First-principles data

crystal & symmetry & case & method & remark & result \\
\hline
bare monoclinic HfO2(001) & - & ordered monolayer of the phosphonic acid C11H23O3P (R-PO(OH)2 → RPO3H* + H*, R = undec-10-enyl, H* on a surface anion), 2.53 molecules per nm², 2 per cell & rev-vdW-DF2 & this kind of calculation missed its lab check; such tilts were far too large; protons moved, so the layer isn't quite the equation's product; includes a rearrangement of the surface & average tail tilt angle from the surface normal 62.5 ° \\
Cl diffusion along the Σ9 (221)[1-10] symmetric tilt grain boundary in fcc Cu & - & - & GGA-PBEsol & the same calculation in r2SCAN missed its lab check & segregation energy referenced to the solute's lowest-energy site in bulk Cu (negative values favor segregation) -0.69 eV \\
magnesium oxide & Fm$\bar{3}$m, #225 & Os-on-Mg substitution, charge +2, spin 1, about D4h symmetry, nucleus: Os with 6 O at 1.98 to 2.05 Å, part of the defect and with the most spin & PBEsol on HSE06 geometries & transition-metal guests' couplings missed their lab check; much of the isotropic part may be the PAW potential's error; the PAW potential made test molecules' isotropic parts too large; the orbital term is left out, and may be large; the isotropic part lacks core polarization & isotropic hyperfine parameter a of ¹⁸⁹Os -214 MHz \\
a-In–Ga–Zn–O with cation ratio In:Ga:Zn = 2:3:1 & - & O atom (of those within 4 Å) whose 1s level changes most at an O vacancy holding one H (charge -1; with two electrons trapped on metals) & r²SCAN & such values missed their lab check; a learned potential made the glass; some sites may ionize in a larger cell; some sites aren't minima in HSE06; some sites include a lasting rearrangement of the glass; most sites are probably less stable than at charge +1 & average of abs(C_Q) for oxygen-17 over the 6 sites where it is bound to 2 In, 1 Ga and 1 Zn 2.66 MHz; average absolute ¹⁷O quadrupole coupling constant C_Q for the 3 sites where O is bonded to 1 In and 2 Ga 5.57 MHz; average of abs(C_Q) for oxygen-17 over the 3 sites where it is bound to 1 In, 1 Ga and 1 Zn 3.94 MHz \\
pristine (110) surface of rutile SnO$_{2}$ & - & ordered monolayer of the carboxylic acid C7HF5O2 (R-COOH → RCOO* + H*, R = pentafluorophenyl, H* on a surface anion), 1.86 molecules per square nanometre, with 2 in the computational cell & optB88-vdW on rev-vdW-DF2 geometries & this kind of calculation missed its lab check; sensitive to the slab's thickness; such changes were mostly too negative & change in work function after coating, taken as the vacuum-level step with band bending neglected -1.05 eV \\
monoclinic gallium oxide & - & Li-on-Ga substitution next to a N-on-O substitution, charge +1, spin 1, on the Ga site with 4 O at a mean 1.84 Å and the O site with 3 Ga at a mean 1.91 Å, about C1 symmetry, nucleus: Ga with 5 O at 1.92 to 2.04 Å and 1 N at 2.20 Å, 2.2 Å from the atom with the most spin & PBEsol on HSE06 geometries & the isotropic part lacks core polarization & ⁶⁹Ga isotropic hyperfine coupling 74.3 MHz; ⁶⁹Ga anisotropic hyperfine parameter b (A∥ = a + 2b) 8.63 MHz \\
amorphous GeO2 & - & one He atom, at one cell's lowest site, centred 2.9 Å from the nearest atom of the undisturbed glass, closest contact He to O 2.93 Å, at rest & r2SCAN+rVV10 & a learned potential made the glass & net charge on the He atom by Bader partitioning -0.01 e; maximum host-atom displacement 0.07 Å; E$_{strain}$ (glass) 0.00 eV \\
nickel monoaluminide & Pm$\bar{3}$m, #221 & vacancy-mediated Os diffusion, from substitutional Os on the Al sublattice plus an Al vacancy, the most stable pair having Os on an Ni site & PBEsol on r2SCAN geometries & not checked against measurements; a lower, disordered structure isn't counted; an upper bound; activation energies built on it missed their lab check & E$_{m}$ (3D) 1.97 eV; highest saddle-point energy for solute jumps, relative to the most stable solute–vacancy pair 1.25 eV \\
GaF$_{3}$(01$\bar{1}$2) at its fivefold site & - & top Ga atom (originally bonded to 5 F) carrying 3 acnac (the surface has 3 F fewer; acnac = 4-iminopent-2-en-2-olate), surface area of 2.01 nm² per cell & r2SCAN+rVV10 & a state may be metastable & net Bader charge on the Ga atom 1.92 e; total Bader charge on the ligands -1.41 e; outward atomic displacement of Ga 3.03 Å; shortest bond distance from the Ga atom to the surface 2.23 Å; CN of Ga to the surface (remaining bonds, excluding ligands) 2 \\
cubic diamond (carbon) & - & substitutional B next to substitutional N, charge -1, spin 1/2, about Cs symmetry, nucleus: B with 1 N at 1.52 Å and 3 C at 1.57 to 1.59 Å, part of the defect, 2.73 Å from the atom with the most spin & HSE & in a test radical the isotropic part was over 25% off the all-electron value & ¹¹B isotropic HFCC -2.78 MHz; b(¹¹B) (A∥ = a + 2b) 1.41 MHz \\
N substituting for O near the a-HfO$_{2}$/a-InGa$_{3}$Zn$_{2}$O$_{8}$ interface & - & site with 2 Ga and 1 Hf neighbors in amorphous InGa$_{3}$Zn$_{2}$O$_{8}$, 1.5 Å away from interface 1 & HSE & one site in one model; a metastable level; the glass itself may hold the carrier; a nearby site is lower; a lower state of another sort isn't counted; includes a wider rearrangement of the stack; not converged with the cell's size; an unsure charge correction; this method missed its lab check & E$_{t}$ − E$_{v}$ (+3/+2), a-InGa$_{3}$Zn$_{2}$O$_{8}$ 2.78 eV; conduction band minimum of amorphous InGa$_{3}$Zn$_{2}$O$_{8}$ minus the (+3/+2) charge transition level 0.08 eV; E$_{t}$ − E$_{v}$ (+3/+2), a-HfO$_{2}$ 2.26 eV; conduction band minimum of amorphous HfO$_{2}$ minus the (+3/+2) charge transition level 3.29 eV \\
t-Hf$_{0.5}$Zr$_{0.5}$O$_{2}$:Ba (P42/nmc) with 3.12% Ba on the cation sublattice and 1.56% charge-compensating V_O on the O sublattice & - & in-plane lattice fixed to the polar phase's (001) plane at -2% biaxial strain, most stable orientation of this phase, one Zr$_{16}$Hf$_{15}$BaO$_{63}$ special quasirandom structure & LDA & the same calculation in r2SCAN+rVV10 missed its lab check; the tetragonal cell is distorted, and is tetragonal only on average & energy relative to the polar o-phase (Pca2_1) film 25.0 meV per formula unit \\
amorphous ternary oxide containing indium and gallium in a mole ratio of 3 to 1 & - & In atom (with a share of the trapped electrons; neighbours O at 2.14, 2.22, 2.24, 2.24 and 2.26 Å; nearest metal Ga at 3.15 Å; 1.98 Å from the defect) at an O vacancy (charge 0; the missing O was bonded to 3 In and 1 Ga; nearest metals Ga at 1.6 Å, In at 2.0 Å, In at 2.3 Å, In at 2.7 Å and Ga at 3.4 Å) & r²SCAN & a learned potential made the glass; it may ionize in a larger cell & change in s-orbital occupation in the atomic sphere relative to the same atom in the defect-free structure 0.05 \\
reactant complex of the gas-phase abstraction Al(CH3CH(CH3)O)(CH3)2 + H → Al(CH3C(CH3)O)(CH3)2 + H2 & - & spin-1/2 state & ωB97X-D3(BJ) & - & S$_{rel}$ (298 K, 1 bar, separated reactants as zero) -93.9 J/(mol K); r_Al–H (extra reactant–reactant bond) 1.60 Å; Mayer bond order of the extra aluminum–hydrogen bond connecting the two reactant fragments 0.95; sum of Hirshfeld charges on the atoms of the first reactant 0.18 e; net spin population (α − β) on the first reactant moiety 0.97 \\
4H-silicon carbide & P6$_{3}$mc, #186 & Cl-on-C substitution next to a Ga-on-Si substitution, 4H, q = 0, Cs symmetry & HSE06 at r2SCAN's lattice & - & mean Cl–Si distance over 2 neighbors of the defect Cl atom in a 96-site cell with one k-point 2.226 Å \\
single V atom on freestanding 1T-SnS$_{2}$ monolayer with two S vacancies at nearest sites on opposite faces & - & - & rev-vdW-DF2 on r2SCAN+rVV10 geometries & the same calculation in r2SCAN+rVV10 missed its lab check; a lower state that displaces an atom of the sheet isn't counted & energy relative to an adatom on the pristine sheet at its deepest site -0.43 eV \\
gas-phase dissociative ionization e⁻ + Cu(nacnac)(OH2) → Cu(nacnac) + H2O⁺ + 2 e⁻ & - & nacnac: N,N'-dimethyl-2,4-pentanediiminato & PBE0-D3(BJ)//ωB97X-D3(BJ) & not checked against measurements & minimum energy thermochemically required for the reaction at 0 K 12.70 eV \\
a-In–Ga–Zn–O with cation ratio In:Ga:Zn = 2:1:3 & - & O atom (bonded to 2 In, 1 Ga and 1 Zn; 3.97 Å from the defect) at an O vacancy holding two H (charge 0; as two H on metals; the missing O was bonded to 1 Ga and 3 Zn; nearest metals Zn at 1.9 Å, Zn at 2.0 Å, Zn at 2.5 Å, Ga at 3.2 Å and Zn at 3.3 Å) & r²SCAN & such values missed their lab check; a learned potential made the glass & oxygen-17 quadrupolar coupling C_Q 2.78 MHz; EFG tensor asymmetry 0.55 \\
product complex of the gas-phase abstraction Pt(CH3)2(cod) + O → Pt(CH2)(CH3)(cod) + OH & - & triplet; cod: 1,5-cyclooctadiene & PBE0-D3(BJ)//ωB97X-D3(BJ) & not checked against measurements & enthalpy relative to the separated reactants at 298 K -94.1 kJ/mol \\
step Ir(CH$_{2}$CHCH$_{2}$)$_{3}$* + O* → Ir(CH$_{2}$CHCH$_{2}$)$_{2}$(CH$_{2}$CHCH)* + OH* on Ir(111) with a preadsorbed O coverage of 7.4 nm⁻² & - & in-plane cell area 1.61 nm² & rev-vdW-DF2 & the barrier may be far too high, as the path may not begin at the reactant's lowest pose & carbon-hydrogen distance in the activated complex (bond being broken) 1.29 Å; r(H···O) of the newly forming bond in the transition structure 1.39 Å; rigid-slab imaginary frequency at the first-order saddle point, given as a positive number 1141 cm^-1; net atomic Bader charges summed over the adsorbate in the transition state -0.24 e; ZPE difference between transition state and initial state -0.19 eV \\
antipolar orthorhombic (Pbca) HfO$_{2}$ co-doped with 6.25 cat.% Sc and 3.12 cat.% Mo & - & fully relaxed Hf$_{29}$Sc$_{2}$MoO$_{64}$ supercell, one special quasi-random structure & r2SCAN+rVV10 & - & effective coordination number of Sc 6.8; mean bond length at Sc sites 2.163 Å; effective coordination number of Hf 6.8; mean bond length at Hf sites 2.131 Å; effective coordination number of Mo 6.5; mean bond length at Mo sites 1.979 Å \\
bond cleavage in HCOOH* to yield COOH* and H* on Ru(10$\bar{1}$5) with an acetylacetonate adlayer of 1.8 ligands nm⁻² & - & 1.69 nm² cell, acac: acetylacetonate & rev-vdW-DF2 & this method missed its lab check on clean surfaces' barriers; any barrier to entering the layer is left out; the saddle is mainly another motion than the bond's breaking & E$_{TS}$ − E(gas-phase reactant) -1.34 eV \\
amorphous La2Si2O7 & - & reaction Si-O + HF → Si-F + H-O of one molecule with one Si-O bond, at one 1.64 Å bond picked for a low product, with the attacked Si bonded to 4 O, and the leaving O to 1 Si and 2 La at angles of 96° and 108° to the bond & PBE0-D3(BJ) on r2SCAN+rVV10 geometries & barely checked against measurements; a learned potential made the glass; other bonds change too; probably about 0.2 eV too low, to judge by coupled cluster on molecules; the search is unsure in glasses with a metal; the highest of 2 saddles; a higher saddle may lie on the way & TS energy (relative to the isolated molecule and bare glass) 0.51 eV \\
F at an interstitial site in amorphous In-Ga oxide (In:Ga = 1:5 at. ratio) & - & - & HISS & a learned potential made the glass; not checked against measurements; a lower hop is often missed; one hop doesn't show how mobile it is & site-to-site σ of the lowest single-hop barrier, F moving in charge state -1 0.47 eV \\